r²SCAN gives SrAu2ZnGa in I-4m2 a lattice parameter a of 4.369 angstrom, a c-axis lattice parameter of 11.29 angstrom, a theoretical density of 9.508 g/cc, a ⟨dNN⟩ of 2.763 angstrom and a shortest interatomic distance d_min of 2.605 angstrom. r2SCAN+SOC predicts that a neutral Au vacancy defect (11-fold site) in Au4Ag7 in P-6m2, No. 187 (33-atom cell, Au-rich) (remark: doubtful: it includes the strain energy of another functional's geometry) has an E_form of 0.68 eV. r²SCAN gives InAu2Bi in Cm a lattice parameter a of 7.161 angstrom, a cell length b of 4.112 angstrom, a c-axis lattice parameter of 7.078 angstrom, a theoretical density of 12.17 g/cc, a ⟨dNN⟩ of 2.845 angstrom and a Bi–neighbour distance averaged over the 7 closest atoms of 3.054 angstrom. r²SCAN predicts that UFe2P2 in I4/mmm, No. 139 (remark: doubtful: the cells may be in different spin or electronic states, so their differences needn't come from the stated change) has a mean density of states in a window of roughly ±0.4 eV centred on EF of 0.668 states/eV per atom.